* amorphous SiO$_2$ with a surface OH density of 4.1 nm⁻², band of the rock of CH2 bonded to two C (mixed with the rock of CH2 bonded to C and N; the higher in wavenumber of 2 such; 2 modes per cell) at the reacting site after the step O-H* + SiMe3(NC4H8) → O-SiMe2(NC4H8)* + CH4, supercell cross-section 1.5 nm²: rev-vdW-DF2 (remark: such values missed their lab check in r2SCAN+rVV10; one small patch, and a learned potential made the glass; the product may have lower forms) intensity-weighted centroid of the harmonic frequencies 832 cm^-1
* HfO$_2$(-111) (monoclinic, hydroxylated, terminal OH 2.3/nm², bridging OH 2.3/nm²), band of the Mo-C stretch of C bonded to Mo and O (the higher in wavenumber of 2 such; one mode per cell) at the reacting site after the step Mo(CO)6 → Mo(CO)5* + CO, supercell cross-section 1.3 nm²: r²SCAN+rVV10 (remark: such values missed their lab check in r2SCAN+rVV10; the product may have lower forms) harmonic frequency 480 cm^-1, harmonic frequency of the deuterated isotopologue (D replacing H) 480 cm^-1
* amorphous InGaZnO$_4$ with a surface OH density of 6.9 nm⁻², band of the Ga-O stretch of OH bonded to Ga and W (mixed with the antisymmetric W-F stretch of F bonded to W; Ga-F stretch of F bonded to Ga and W; one mode per cell) at the reacting site after the step O-H* + WF6 → O-WF5* + HF, supercell cross-section 1.2 nm²: r²SCAN+rVV10 (remark: such values missed their lab check in r2SCAN+rVV10; one small patch, and a learned potential made the glass; the product may have lower forms) harmonic frequency 586 cm^-1
* bare Ru(0001), band of the symmetric C-H stretch of CH2 bonded to C and Zn (one mode per cell) at the reacting site before the step ZnEt* → Zn* + Et* (earlier: ZnEt2 dissociates at its bond to Et), 1.0 nm² cell: PBEsol (remark: such values missed their lab check in r2SCAN+rVV10) harmonic frequency 2946 cm^-1
* hydroxylated α-Al2O3(0001), with 15.3 bridging OH per nm², band of the O-H stretch of weakly hydrogen-bonded OH bonded to two Al (the higher in wavenumber of 2 such; one mode per cell) at the reacting site before the step O-H* + O-SiMe2(NMe2)* → (O)2SiMe2* + HNMe2 (earlier: SiMe2(NMe2)2 binds at O-H and loses NMe2 as HNMe2), 1.4 nm² cell: r²SCAN+rVV10 (remark: such values missed their lab check in r2SCAN+rVV10) harmonic frequency 3894 cm^-1, harmonic frequency of the deuterated isotopologue (D replacing H) 2834 cm^-1
* wurtzite GaN (P6$_3$mc, #186), $\mathrm{Ca_{Ga}}$–$\mathrm{F_{i}}$ center, charge -2, Cs symmetry, local vibrational mode: the highest of 8 found about its light atoms, mostly of atoms other than the defect's F: PBEsol at r²SCAN's lattice (remark: further local modes may be missing) harmonic vibrational frequency 793 cm^-1
* β-Si$_3$N$_4$(0001) with NH$_2$ and NH coverages of 6.0 and 6.0 nm⁻², band of the antisymmetric N-H stretch of weakly hydrogen-bonded NH2 bonded to Si (the lower in wavenumber of 2 such; 2 modes per cell) at the reacting site after the step N-H* + HfI4 → N-HfI3* + HI, supercell cross-section 1.5 nm²: rev-vdW-DF2 (remark: such values missed their lab check in r2SCAN+rVV10; the product may have lower forms) intensity-weighted centroid of the harmonic frequencies 3460 cm^-1
* bare Ir(111), band of the antisymmetric deformation of CH3 bonded to Pt (6 modes per cell) at the reacting site after the step Pt(MeCp)Me3 → C9H15Pt* + H* (Pt(MeCp)Me3 dissociates at a C-H bond of the ring's methyl), 1.0 nm² cell: rev-vdW-DF2 (remark: such values missed their lab check in r2SCAN+rVV10; the product may have lower forms) intensity-weighted centroid of the harmonic frequencies 1403 cm^-1
* hydroxylated MgO(111), with 13.1 bridging OH per nm², band of the O-H stretch of weakly hydrogen-bonded OH bonded to Hf and three Mg (the lower in wavenumber of 2 such; one mode per cell) at the reacting site after the step O-H* + Hf(NMe2)4 → O-Hf(NMe2)3* + HNMe2, 0.9 nm² cell: r²SCAN+rVV10 (remark: such values missed their lab check in r2SCAN+rVV10; the product may have lower forms) harmonic frequency 3728 cm^-1, harmonic frequency of the deuterated isotopologue (D replacing H) 2713 cm^-1
* HfO$_4$Zr (Pc, #7), $\mathrm{W_{Hf}}$–$\mathrm{H_{i}}$ center, polar orthorhombic phase, Hf and Zr in alternate (001) planes, charge 0, C1 symmetry, local vibrational mode: the 2nd highest of 3: r2SCAN harmonic vibrational frequency 1279 cm^-1, harmonic LVM frequency ω after D-for-H substitution at the defect 934 cm^-1
* zinc-blende InP, $\mathrm{N_{P}}$–$\mathrm{P_{In}}$ center, charge 0, C3v symmetry, local vibrational mode: the 2nd highest of 7 found about its light atoms, 2-fold degenerate: PBEsol at r²SCAN's lattice (remark: further local modes may be missing) harmonic vibrational frequency (64-site supercell, single k-point) 363 cm^-1
* clean 2×1-reconstructed Si(001) surface, band of the wag of SiH2 bonded to C and Si (mixed with the rock of CH3 bonded to Si; Si-C stretch of CH3 bonded to Si; one mode per cell) at the reacting site after the step SiH3CH3(g) → SiH2CH3* + H* (at the two atoms of one dimer (bare Si and bare Si)), supercell cross-section 2.4 nm²: rev-vdW-DF2 (remark: the product may have lower forms) harmonic frequency 649 cm^-1
* clean (100) face of germanium with p(2×2)-ordered buckled dimers, band of the antisymmetric N-C stretch of CH3 bonded to N (mixed with the rock of CH3 bonded to N; the higher in wavenumber of 2 such; 4 modes per cell) at the reacting site after the step Hf(NMe2)4 → Hf(NMe2)3* + NMe2*, supercell cross-section 1.3 nm²: PBEsol (remark: another conformer than in r2SCAN+rVV10; the product may have lower forms) intensity-weighted centroid of the harmonic frequencies 1173 cm^-1
* wurtzite OZn, $\mathrm{S_{O}}$–$\mathrm{V_{Zn}}$ center, charge -2, Cs symmetry, local vibrational mode: the 2nd highest of 4 found about its light atoms, in a phonon gap: HSE06 at r²SCAN's lattice (remark: its lab check passed, but had no case like this) harmonic vibrational frequency 345 cm^-1
* β-Ga$_2$O$_3$, $\mathrm{In_{Ga}}$–$\mathrm{Si_{Ga}}$ center, charge +1, at a 6-fold site of Ga and a 4-fold site of Ga, C1 symmetry, local vibrational mode: the 2nd highest of 4: PBEsol at r²SCAN's lattice (remark: its lab check passed, but had no case like this) harmonic vibrational frequency 879 cm^-1
* hydroxyl-covered (0001) facet of hexagonal-phase La$_2$O$_3$ (10.0 OH/nm²), band of the antisymmetric La-O stretch of OH bonded to three La (mixed with the bend of OH bonded to three La; 4 modes per cell), supercell cross-section 1.2 nm²: PBEsol (remark: such values missed their lab check in r2SCAN+rVV10; one of several forms of this termination; less sure, as it couples to atoms that were held) intensity-weighted centroid of the harmonic frequencies 382 cm^-1
* zinc-blende AsGa (F-43m, #216), $\mathrm{Se_{As}}$–$\mathrm{H_{i}}$ center, charge 0, C3v symmetry, local vibrational mode: the highest of 2, mainly a stretch of Ga-H: r2SCAN harmonic vibrational frequency 1718 cm^-1, harmonic vibrational frequency (64-site supercell, single k-point) 1720 cm^-1, harmonic LVM frequency ω after D-for-H substitution at the defect 1222 cm^-1
* bare Rh(111), band of the antisymmetric C-H stretch of CH3 bonded to Al (2 modes per cell) at the reacting site before the step Cl* + AlMe2* → AlMe2Cl (earlier: AlMe2Cl monomer dissociates at its bond to Cl), 1.0 nm² cell: r²SCAN+rVV10 (remark: such values missed their lab check in r2SCAN+rVV10) intensity-weighted centroid of the harmonic frequencies 3099 cm^-1, anharmonicity-corrected wavenumber (Morse model) 2970 cm^-1, harmonic frequency of the deuterated isotopologue (D replacing H) 2291 cm^-1
* bare Co(0001), band of the antisymmetric Mo-F stretch of F bonded to Co and Mo (one mode per cell) at the reacting site after the step MoF6 → MoF5* + F*, 0.8 nm² cell: r²SCAN+rVV10 (remark: such values missed their lab check in r2SCAN+rVV10; the product may have lower forms) harmonic frequency 520 cm^-1
* 4H-CSi (P6$_3$mc, #186), $\mathrm{Mg_{Si}}$ center, 4H polytype, charge -1, nearly C3v symmetry, local vibrational mode: the highest of 4, mostly of atoms other than the defect's Mg, in a phonon gap: RPBE at r²SCAN's lattice (remark: its lab check passed, but had no case like this) harmonic vibrational frequency (96-site supercell, single k-point) 696 cm^-1
* zinc-blende GaP, $\mathrm{Si_{Ga}}$–$\mathrm{Si_{Ga}}$ center, charge 0, Cs symmetry, local vibrational mode: the 2nd highest of 6: PBEsol at r²SCAN's lattice (remark: the structure may be metastable in r2SCAN) harmonic vibrational frequency (64-site supercell, single k-point) 470 cm^-1
* 2H-MoS$_2$, $\mathrm{N_{S}}$–$\mathrm{Ti_{Mo}}$ center, 2H polytype, at the measured lattice, charge -1, Cs symmetry, local vibrational mode: the 3rd highest of 5: RPBE harmonic vibrational frequency 511 cm^-1
* AlN(10-10), with one NH2 on each top Al and one H on each top N, band of the N-H stretch of hydrogen-bonded NH bonded to three Al (one mode per cell) at the reacting site before the step N-H* + N-Hf(NH2)3* → (N)2Hf(NH2)2* + NH3 (earlier: HfCl4 binds at N-H and loses Cl as HCl, then NH3 replaces the grafted group's Cl with NH2, releasing HCl (three times)), 0.9 nm² cell: rev-vdW-DF2 harmonic frequency 3044 cm^-1
* bare Mo(110), band of the symmetric Mo-C stretch of CH3 bonded to three Mo (one mode per cell) at the reacting site after the step AlMe3 → AlMe2* + Me*, 1.1 nm² cell: PBEsol (remark: such values missed their lab check in r2SCAN+rVV10; the product may have lower forms) harmonic frequency 411 cm^-1